We ran the study of adsorption in HSE06 (starting from r²SCAN's structures) on the (100) surface of Ni10Cu2Zn4N3 [I4/mmm] and found that its adsorption energy of N by HSE06 is -0.56 eV, its adsorption energy of O by HSE06 is 0.56 eV and its adsorption energy of N less that of O by HSE06 is -1.12 eV.
We ran the study of adsorption in HSE06 (starting from r²SCAN's structures) on the (001) surface of Zr32BC24N7 [P4/mmm, no. 123] and found that its adsorption energy of N by HSE06 is -0.96 eV and its adsorption energy of H less that of N by HSE06 is 0.38 eV.
When the (110) surface of NiOsIr [Imm2, no. 44] is calculated with the study of adsorption in HSE06 (starting from r²SCAN's structures), the adsorption energy of N by HSE06 is -0.67 eV, the adsorption energy of O by HSE06 is 0.23 eV and the adsorption energy of N less that of O by HSE06 is -0.90 eV.